substitutional Sb on the Ru site in amorphous Ru50Ti50, arithmetic mean over sites by r2SCAN (remark: a learned potential made the glass) -> Bader charge of Sb -0.71 e, Sb Bader volume 21.9 Å3, μ(Sb) 0 Bohr magnetons, first-neighbour distance of the Sb atom 2.61 Å
niobium silicide NbSi2 (P6_222, hexagonal), antimony on the niobium site (Sb_Nb) by r2SCAN -> Bader charge on Sb 0.14 e, Sb magnetic moment 0 Bohr magnetons, relaxation volume ΔV_rel 11.3 Å3, minimum Sb-Si distance 2.72 Å, minimum Sb-Nb distance 3.23 Å
MoSi2 (I4/mmm), Sb on Mo's site by r2SCAN -> Bader charge on Sb 0.10 e, Sb magnetic moment 0 Bohr magnetons, relaxation volume ΔV_rel 13.8 Å3, minimum Sb-Si distance 2.77 Å, minimum Sb-Mo distance 3.17 Å